Simulation summary

Calculations on orthorhombic V2Pt3 intermetallic (space group No. 71) (under biaxial strain of +1.5% in the (100) plane) with r2SCAN yield a DOS near EF (about ±0.2 eV) of 0.791 states/eV per atom, an energy relative to the unstrained structure of 10.71 meV atom⁻¹ and a half-trace of the in-plane stress tensor (compression negative) of 7.790 GPa.